Au3TlTiS4 in P-43m
functional: DFT (r2SCAN)
ΔH_f: -0.51 eV/atom

orthorhombic SnHgAg₂S₂Se₂ in Fmm2
functional: DFT (PBEsol)
bulk modulus K: 57 GPa